Simulation summary

| Crystal | Symmetry | System | Method | Remark | Result |
|---|---|---|---|---|---|
| La2Pd4Zn3Hg | C222, #21 | - | r2SCAN | - | mean distance from Hg to its 8 nearest neighbours 2.830 Å |
| alpha-Ti | P63/mmc | Ni substituting for Ti, 1 in 36 | r2SCAN | - | lattice constant a 2.923 Å; lattice constant c 4.615 Å; mean distance from the doped site to its 12 nearest neighbours 2.841 Å; change in volume per atom -1.396 % |
| NbNi3 | P63/mmc | (0001) surface, 4.3 Å film | PBEsol | - | work function 5.0 eV |
| hexagonal perovskite Ba3CaRu2O9 | - | point defect F_O (next to 1 Ru), 1 of 18 replaced | r2SCANh | not the ground state; doubtful | calculated widest gap near the Fermi level 0.326 eV |
| SrMg5 | P6/mmm, #191 | point defect Mg_Sr^×, supercell of 72 atoms, under magnesium-rich conditions | r2SCAN | - | defect formation energy 1.0 eV |
| delafossite AgInO2 | - | point defect Ga_Ag, 1 of 7 replaced | mBEEF | doubtful: it includes the strain energy of another functional's geometry | substitution energy -0.3 eV |
| InLuO3 | Cmcm, #63 | - | r2SCAN | - | calculated band gap 3.1 eV |
| ordered Al0.5Ga0.5N(11-20) slab | P3m1, #156 | 7.9-Å-thick slab | HSE06@PBE | - | calculated smallest direct gap 3.382 eV |